At the PBEsol on HSE06 geometries level, La on Hf's site in HfZrO4 in Pc (polar orthorhombic phase, Hf and Zr in alternate (001) planes, charge +1, spin 1, about C1 symmetry, nucleus: Hf with 7 O at 2.02 to 2.25 Å, 7.2 Å from the atom with the most spin) (remark: a lower, rearranged state exists; the defect's images may have set the spin's place; the isotropic part lacks core polarization) shows a ¹⁷⁷Hf Fermi contact hyperfine interaction of -8.59 MHz and a ¹⁷⁷Hf anisotropic hyperfine parameter b (A∥ = a + 2b) of -0.36 MHz.
At the transition-state theory on optB88-vdW//r2SCAN+rVV10 level, bis(2,4-dimethylpentadienyl)ruthenium adsorbed on a full inhibitor layer of acetylacetone (enol) (bound by Hacac + NH2* → C5H7O2* + NH3; 3.4 per nm²) on amorphous Si3N4 with 4.3 NH2 and 4.3 NH per nm² (1.16 nm² cell) (remark: not checked against measurements; one patch of a glass that a learned potential made; the slab has a lower form; with estimated vibrations) shows a log10 of the first-order rate constant for molecular desorption in s⁻¹ at 150 °C of 9.4, a log10 of the first-order rate constant for molecular desorption in s⁻¹ at 250 °C of 11.3 and a log10 of the first-order rate constant for molecular desorption in s⁻¹ at 350 °C of 12.5.
At the r2SCAN ΔSCF on HSE06 geometries level, an O atom (bonded to 1 H at 0.97 Å, 1 Ga at 1.84 Å and 1 In at 2.19 Å; bonded to the added H; 2.3 Å into the amorphous InGa3Zn2O8 from the interface) at C on O's site with added H (charge +4; spin moment 1 μB; 1.0 Å into the amorphous InGa3Zn2O8 from the interface) in a stack of non-crystalline HfO2 layer over a non-crystalline InGa3Zn2O8 underlayer (remark: atoms' shifts narrowly missed their lab check; one small model of the interface; the mean of any spin-split line; includes a wider rearrangement of the stack; atoms move off their sites; a lower structure may be missing) shows an EB − ⟨EB⟩ for O 1s (average taken inside the amorphous InGa3Zn2O8 without the defect) of 2.24 eV.
According to PBE0-D3(BJ)//ωB97X-D3(BJ), gaseous MoH2Cl4 (name: tetrachlorodihydridomolybdenum) (remark: not checked against measurements) has a vertical detachment energy of the rearranged anion of 3.10 eV.
At the rev-vdW-DF2 level, Al(N(CH3)2)2* + RhCl(PF3)2* → Al(N(CH3)2)2Cl* + Rh(PF3)2* on the Al/Rh-terminated RhAl(110) surface (remark: this method missed its lab check; only an estimate, as no saddle converged; further bonds break past the saddle) shows an ETS − EIS, with the reactants adsorbed separately as the initial state of 1.21 eV.
At the r²SCAN level, rs-GaN with 8.33 cation% Ca and 8.33 cation% Zr (fully relaxed, single Ga40Ca4Zr4N48 SQS) (remark: the same calculation in r2SCAN+rVV10 missed its lab check) shows an E − Ewz of 639.2 meV per formula unit.
At the PBEsol level, the band of the bend of SiH bonded to Ge and two Si (2 modes per cell) at the reacting site after the step SiH2Cl* → SiH* + HCl(g) (at two bonded surface atoms (Ge-SiH2Cl and Ge-H)) on H/Si(110) (H-capped everywhere but the reacting site) (1.3 nm² surface cell) (remark: not checked against measurements; the product may have lower forms; rough, from few k-points) shows an in-plane infrared intensity Ix + Iy per cell of 750 km/mol.
According to HSE06 on r2SCAN geometries, an In atom (bonded to 6 O; to 5 O without the defect; 3.97 Å from the defect) at an O vacancy (charge +2; the missing O was bonded to 2 In and 2 Zn; nearest metals Zn at 2.2 Å, In at 2.4 Å, In at 2.5 Å, Zn at 2.7 Å and Ga at 3.4 Å) in amorphous InGaZnO_x (In/Ga/Zn molar ratio 3/1/1) (remark: such values missed their lab check, which had only other elements; a learned potential made the glass) has a quadrupole coupling constant C_Q of ¹¹⁵In of -267 MHz.
At the ωB97M-V//ωB97X-D3(BJ) level, the gas-phase dissociative ionization e⁻ + RhCp(PH3) → RhCp⁺ + PH3 + 2 e⁻ (remark: not checked against measurements; a ground state's spin is unsure) shows a 0 K thermochemical limit for the reaction of 7.96 eV.
According to RPA@PBEsol//r2SCAN+rVV10, the HfCl4/Ge(100) adsorption system, bare p(2×2) substrate with buckled dimers (0.78 intact molecules per nm²) (remark: not checked against measurements) has an adsorption energy E_ads (negative = exothermic) of -1.05 eV.
At the rev-vdW-DF2//r2SCAN+rVV10 level, the reaction 1/2 O2(g) → O(surface) on O-covered Al(110) at a coverage of 17.8 O atoms/nm², starting from the clean surface (0.90 nm² supercell) (remark: r2SCAN+rVV10 missed its lab check; a rebuilt layer, which a real surface needn't reach) shows an avg. reaction energy, zero to current coverage of -4.87 eV and an incremental reaction energy, averaged from 13.3 per nm² up to this coverage of -5.12 eV.
At the PBEsol (partly with r2SCAN force constants) + T-matrix and Boltzmann transport level, cobalt on the gallium site in GaP (charge state -1, 3 unpaired electrons, free-carrier scattering neglected, defect concentration 1 × 10²⁰ cm⁻³) (remark: the same calculation in r2SCAN missed its lab check on dopants that give free carriers; leaves out scattering by the defect's spin or reorientation; the change in the bonds probably reaches beyond the atoms calculated) shows a phonon thermal conductivity at room temperature with the defect's mass mismatch but unchanged force constants of 93.0 W/mK.
At the r2SCAN+SOC + Boltzmann transport with a constant relaxation time level, LiIn in Fd-3m (r2SCAN structure) (remark: the same calculation in r2SCAN missed its lab check on Hall coefficients for a constant mean free path; the lattice has imaginary phonons at 295 K in one or more functionals; the mean Hall coefficient's sign depends on the scattering that is assumed) shows an ordinary low-field Hall coefficient RH at 295 K (negative for electrons) of 36.9 ×10⁻¹⁰ m³/C.
According to transition-state theory on rev-vdW-DF2//r2SCAN+rVV10, HfI4 adsorbed on a full inhibitor layer of pyridine (bound by pyridine → pyridine*; 2.5 per nm²) on pristine Ru(0001) (surface cell area 1.57 nm²) (remark: not checked against measurements; with estimated vibrations) has a log10 of the first-order rate constant for molecular desorption in s⁻¹ at 150 °C of 12.2.
According to HSE06, a germanium vacancy in zinc-blende Si0.5Ge0.5 (an ordered alloy, charge -1, spin 1/2, about Cs symmetry, nucleus: Si with 4 Ge at 2.40 to 2.43 Å, 4.14 Å from the atom with the most spin) (remark: a lower, rearranged state exists; the state is in doubt; the ground state is unsure) has a net unpaired spin inside the atomic Voronoi polyhedron of 0.038 electrons, a net s-electron spin within the atom's projector augmented-wave sphere of 0.003 electrons, a l = 1 component of the spin population in the atom's PAW sphere of 0.014 electrons and a Nd↑ − Nd↓ in the atom's PAW sphere of 0.001 electrons.
According to r2SCAN+rVV10, 1T-SnS2 monolayer, free-standing, with adjacent upper-face and lower-face S vacancies at minimum separation and one Mg atom (at the highest point of the minimum-energy path through the sheet) has an atom-to-midplane distance of the sheet of 2.05 angstrom, a Bader charge on the Mg atom of 1.61 e, a m_Hirshfeld(Mg) of 0.00 μB, a N↑ − N↓ of 0 μB, a shortest Mg-S distance of 2.45 angstrom and a shortest Mg-Sn distance of 2.94 angstrom.
According to ωB97M-V//PBE0-D3(BJ), the gas-phase reaction TiCl3(OtBu) → TiCl3(OH) + Me2C=CH2 (remark: not checked against measurements) has an enthalpy of activation, ΔH‡, at T = 298 K for one step of 156.1 kJ/mol, a ΔG‡ (298 K, 1 bar), one step of 153 kJ/mol, a ΔG‡ (500 K, 1 bar), one step of 151 kJ/mol and a ΔG‡ (700 K, 1 bar), one step of 150 kJ/mol.
According to PBE0-D3(BJ)//ωB97X-D3(BJ), the gas-phase dissociation YCl2(OMe) → YCl2 + OCH3 (remark: not checked against measurements) has a D_0 of 4.85 eV.
According to LDA on r2SCAN+rVV10 geometries, the (31-40)-plane 180° domain wall of wz-CdS (an IDB* broken by a kink at every 3.5 cells, which steps forward by shifting these kinks along) (remark: not checked against measurements) has a γDW of 137.7 mJ/m² and an areal energy barrier for rigid domain-wall motion by one step of 53.6 mJ/m².
At the B2GP-PLYP-D3(BJ)//ωB97X-D3(BJ) level, the gas-phase ion-pair formation e⁻ + IrCp(C2H4)(CO) → Ir(C2H4)(CO)⁺ + Cp⁻ + e⁻ (remark: not checked against measurements) shows a 0 K thermochemical limit for the reaction of 10.27 eV.
According to r2SCAN+rVV10, the reaction O-H* + MoCl5 → O-MoCl4* + HCl (first ligand exchange) on hydroxylated α-Al2O3 substrate, (0001) face, bridging OH site density 15.3 nm⁻² (1.37 nm² supercell) has a d_Mo-O (new bond, final state) of 1.70 angstrom.
According to HSE06, aluminum on the germanium site in alpha-quartz GeO2 in P3121 (remark: not converged with the cell's size; the host's gap may be too narrow; not checked against measurements) has a (+3/0) level relative to the valence band maximum of 1.43 eV and a (+3/0) level's depth below the conduction band minimum of 4.43 eV.
According to r2SCAN + Boltzmann transport with a constant mean free path, ZrRhGe in Pnma (r2SCAN structure, axes b < a < c) (remark: this method missed its lab check; the bands' parts of the mean Hall coefficient nearly cancel, so unequal scattering could change even its sign) has an apparent carrier conc. n_Hall at 295 K (from magnitude of avg. RH) of 7.83 ×10²² cm⁻³ and a 295 K Hall mobility per nm of MFP of 0.468 cm²/(V s).
According to RPBE on r2SCAN geometries, vacancy-mediated migration of nickel in TaSi2 in P6222 (Si-site species + V_Si pair, chemical-potential range cut off by elemental precipitation or spontaneous vacancies, stability against other compounds not imposed) (remark: the same calculation in r2SCAN missed its lab check; diffusion in real samples may be far faster) has a Q with thermal equilibrium vacancies (Ta-rich limit) of 2.27 eV and a Q with thermal equilibrium vacancies (Si-rich limit) of 2.94 eV.
At the HSE06 ΔSCF on r2SCAN geometries level, an O atom (neighbours Ga at 1.84 Å (which has 4 O), Ga at 1.85 Å (4 O), In at 2.21 Å (6 O)) in InGaZnO4 in the amorphous state (pristine, quenched model 8) (remark: not checked against measurements; a learned potential made the glass) shows an O 1s core-level shift (CLS) from the mean O binding energy in the pristine film of 0.46 eV.
According to transition-state theory on rev-vdW-DF2//r2SCAN+rVV10 (no better than guessing on published processes), the initial uptake of tricarbonyl(2,3-dimethylbutadiene)ruthenium after the inhibitor trimethoxy(propyl)silane (100 Pa; a layer with a one-molecule gap in each cell wherever it stays) on clean TiN(100) vs. amorphous Si3N4 (4.3 NH2/nm², 4.3 NH/nm²) (P_prec = 10 Pa) (remark: this method missed its lab check on sticking probabilities; first steps on ideal surfaces, not a film's selectivity; one patch of a glass that a learned potential made; the limits are for a further step that takes 1 s or no time; the slab has a lower form; this approach missed its lab check on selectivity) has a lower bound on log₁₀(r_TiN(100)/r_Si3N4) at 150 °C of 15.7, a lower bound on log₁₀(r_TiN(100)/r_Si3N4) at 250 °C of 12.1, a lower bound on log₁₀(r_TiN(100)/r_Si3N4) at 350 °C of 9.7, an upper bound on log10(r_TiN(100)/r_Si3N4) at 150 °C of 17.1, an upper bound on log10(r_TiN(100)/r_Si3N4) at 250 °C of 13.4 and an upper bound on log10(r_TiN(100)/r_Si3N4) at 350 °C of 10.9.
According to PBEsol ΔSCF on r2SCAN+rVV10 geometries, an O atom (in C4H10AlO4; bonded to C and Al; accepting an H bond from O) of the adsorbed product of the step O-AlMe(OiPr)* + O3 → O-Al(OiPr)(OOOMe)* (earlier: AlMe2(OiPr) monomer binds at O-H and loses Me as CH4) on OH-terminated α-cristobalite SiO2(101) bearing 4.9 single Si–OH groups per square nanometer (at a coverage of 0.61/nm²) (remark: not checked against measurements; the product may have lower forms) has an O 1s CLS vs. the central O of C–O–Al in gaseous Me2AlOiPr of 0.29 eV.
According to dielectric-dependent range-separated hybrid r2SCAN, free-standing h-BN monolayer with an Bi adatom (remark: such values missed their lab check) has a (+1/0) level relative to the valence band maximum of 1.70 eV, a vacuum-aligned ε(+1/0) of -6.15 eV, a (0/-1) level relative to the valence band maximum of 6.34 eV and a vacuum-aligned ε(0/-1) of -1.51 eV.
According to r²SCAN, the Σ5 (210)[001] symmetric tilt grain boundary in rutile TiO2 (remark: may depend on the cell's size; a lower structure may exist) has a minimum O-O separation of 2.48 angstrom, a shortest O-Ti distance of 1.81 angstrom and a minimum Ti-Ti separation of 2.83 angstrom.
According to TASK on r2SCAN+rVV10 geometries, a shorted capacitor of polar (Pca21) Hf0.5Zr0.5O2 (001) between Ti-ended TiN(111) electrodes (6 cation planes thick, ordered alloy, rock-salt TiN strained to fit the film, abrupt single-domain model, polarization counted from cubic fluorite) (remark: not checked against measurements; the film is so thin that its interfaces distort its middle; the film became distorted at an interface) has an electric field in the film perpendicular to the interfaces (positive in the polarisation direction) of -3.4 MV/cm.
At the HSE06 on r2SCAN geometries level, an O atom (neighbours Ga at 1.86 Å (which has 4 O), Zn at 2.04 Å (4 O), In at 2.21 Å (5 O), In at 2.61 Å (4 O); 4.44 Å from the defect) at an O vacancy holding one H (charge 0; as H on metal; the missing O was bonded to 1 In, 1 Ga and 1 Zn; nearest metals Ga at 1.8 Å, Zn at 1.9 Å, In at 2.7 Å, Zn at 3.0 Å and Zn at 3.3 Å) in amorphous InGaZnO_x (In/Ga/Zn molar ratio 2/1/2) (remark: a learned potential made the glass; it may ionize in a larger cell; this form is never the stable one in HSE06) shows a s-channel spin population in the atom's projector augmented-wave sphere of 0.013 electrons and a p contribution to the atom's net spin in its projector augmented-wave (PAW) sphere of 0.034 electrons.
According to r²SCAN, R3m InGaZnO4 with 25% of the Zn atoms replaced by Nb (3.1×10²¹ cm⁻³) (crystal with separate Ga and Zn layers, neutral dopants in a periodic supercell, undoped r2SCAN lattice parameters, without SOC) (remark: not checked against measurements) has a penetration of the Fermi level into the conduction band of 1.934 eV.